compound, symmetry, method, calculated band-gap energy [eV]
orthorhombic CaHfO3, Pnma, r²SCAN, 5.04
KH2Cl3, #59, r2SCAN+rVV10, 6.33
SrC4O4, P4/m, r²SCAN, 2.00
RbNbSeS2, #9, HSE06, 0.76